{"compound": "NbVO₅", "space_group": "No. 62", "system": "Ga_{V} center, 1 in 4", "method": "r2SCAN+rVV10", "calculated energy gap between occupied and unoccupied states [eV]": 0.000}
{"compound": "Ga6P3AsSb2", "space_group": "P3m1", "system": "neutral Ga vacancy (site 4 of 6), 36-atom cell", "method": "r²SCAN", "remark": "doubtful: the moment doesn't fit the electron count, so bands are partly filled on this k-mesh", "calculated energy gap between occupied and unoccupied states [eV]": 0.000}
{"compound": "CdHg5STe5", "space_group": "Cm", "method": "HSE06", "calculated energy gap between occupied and unoccupied states [eV]": 0.066}
{"compound": "In₆AlP₅Sb₂", "space_group": "No. 1", "method": "GGA-PBEsol", "calculated energy gap between occupied and unoccupied states [eV]": 0.121}
{"compound": "InAl3PAs3", "space_group": "P3m1", "system": "neutral As vacancy (site 1 of 6), 48-atom cell", "method": "HSE06", "remark": "doubtful", "calculated energy gap between occupied and unoccupied states [eV]": 0.000}
{"compound": "keatite (silica)", "space_group": "No. 96", "system": "Fe_{Si} center (site 1 of 2), 1 in 12", "method": "DD-r2SCANH", "calculated energy gap between occupied and unoccupied states [eV]": 4.106, "total spin magnetic moment of the cell [μ_B]": 4, "maximum local spin moment [μ_B]": 3.704}
{"compound": "K2CdSn", "space_group": "Cmcm", "system": "neutral Cd vacancy, 32-atom cell", "method": "HSE06", "calculated energy gap between occupied and unoccupied states [eV]": 0.000}
{"compound": "In6NPAs4", "space_group": "Pm", "system": "Te substituting for As (site 2 of 4), 1 in 8", "method": "HSE06", "calculated energy gap between occupied and unoccupied states [eV]": 0.000}
{"compound": "Ag₂HgGeSTe₃", "space_group": "No. 8", "system": "Se_{S} center, 1 in 4", "method": "optB88-vdW", "calculated energy gap between occupied and unoccupied states [eV]": 0.000}
{"compound": "Pb₃CdSeTe₃", "space_group": "No. 47", "system": "Zn_{Cd} center, 1 in 4", "method": "SG4", "calculated energy gap between occupied and unoccupied states [eV]": 0.000}
{"compound": "Mo₂VReTe₈", "space_group": "No. 44", "system": "neutral Moᵢ center, 24-atom cell", "method": "MS1", "remark": "doubtful: the moment doesn't fit the electron count, so bands are partly filled on this k-mesh", "calculated energy gap between occupied and unoccupied states [eV]": 0.000}
{"compound": "wolframite-type MgMoO4", "space_group": "P2/c", "system": "Pb substituting for Mo, 1 in 4", "method": "DD-r2SCANH", "calculated energy gap between occupied and unoccupied states [eV]": 3.207, "total spin magnetic moment of the cell [μ_B]": 2, "maximum local spin moment [μ_B]": 0.845}
{"compound": "SnSi5C6", "space_group": "P-4m2", "system": "neutral C vacancy (site 2 of 3), 48-atom cell", "method": "HSE06", "calculated energy gap between occupied and unoccupied states [eV]": 0.000, "maximum local spin moment [μ_B]": 0.000}
{"compound": "HfO2", "space_group": "P42/nmc", "system": "Fe substituting for Hf, 6.25% Fe", "method": "r2SCAN+rVV10", "calculated energy gap between occupied and unoccupied states [eV]": 1.083}
{"compound": "Hg₅Zn₂Se₇", "space_group": "No. 1", "method": "r2SCAN+SOC", "calculated energy gap between occupied and unoccupied states [eV]": 0.000}
{"compound": "ScRhZn₄", "space_group": "No. 216", "system": "neutral Va_{Sc} center, 24-atom cell", "method": "r²SCAN", "calculated energy gap between occupied and unoccupied states [eV]": 0.000}
{"compound": "SrV₂P₄O₁₄", "space_group": "No. 2", "system": "Cl_{O} center (site 5 of 7), 1 in 28", "method": "PBE0", "calculated energy gap between occupied and unoccupied states [eV]": 2.179, "total spin magnetic moment of the cell [μ_B]": 9, "maximum local spin moment [μ_B]": 2.357}
{"compound": "ZrPtSi", "space_group": "Pnma", "system": "In substituting for Si, 1 in 8", "method": "HSE06", "remark": "doubtful: the cell isn't fully relaxed", "calculated energy gap between occupied and unoccupied states [eV]": 0.000}
{"compound": "In4S3Se3", "space_group": "C2", "system": "As substituting for Se (site 2 of 2), 1 in 9", "method": "r²SCAN", "calculated energy gap between occupied and unoccupied states [eV]": 0.000}
{"compound": "ordered In₀.₇₅Ga₀.₂₅As₀.₇₅Sb₀.₂₅", "space_group": "No. 160", "system": "neutral Va_{Ga} center, 32-atom cell", "method": "HSE06", "calculated energy gap between occupied and unoccupied states [eV]": 0.000}
{"compound": "Rb2CrH5", "space_group": "P4/mmm", "system": "Co substituting for Cr, 1 in 4", "method": "LDA", "remark": "not the ground state", "calculated energy gap between occupied and unoccupied states [eV]": 0.273}
{"compound": "15R-silicon carbide", "system": "Mn_{Si} center (site 2 of 5), 1 in 20", "method": "HISS", "calculated energy gap between occupied and unoccupied states [eV]": 0.000, "total spin magnetic moment of the cell [μ_B]": 3, "maximum local spin moment [μ_B]": 3.481}
{"compound": "SrLaIn", "space_group": "No. 194", "method": "r²SCAN", "calculated energy gap between occupied and unoccupied states [eV]": 0.000}
{"compound": "zinc aluminate spinel", "space_group": "No. 227", "system": "Au_{Al} center, 1 in 16", "method": "LDA", "calculated energy gap between occupied and unoccupied states [eV]": 0.540}